Calculated properties

Q: What does a collision-limit estimate on CCSD(T)//PBE0-D3(BJ) give for the gas-phase reaction AlMeF2 → AlF2 + Me (remark: not checked against measurements)?
A: The log10 k∞ (s⁻¹), upper bound, 200 °C is -21.4, the log10 k∞ (s⁻¹), upper bound, 300 °C is -14.6 and the log10 k∞ (s⁻¹), upper bound, 400 °C is -9.8.

Task: estimate the result of a collision-limit estimate on CCSD(T)//PBE0-D3(BJ) for the gas-phase reaction LaCp2(NHMe) → LaCp2 + NHMe (remark: not checked against measurements; a large T1 diagnostic).
Answer: log10 k∞ (s⁻¹), upper bound, 200 °C -21.5, log10 k∞ (s⁻¹), upper bound, 300 °C -14.4 and log10 k∞ (s⁻¹), upper bound, 400 °C -9.4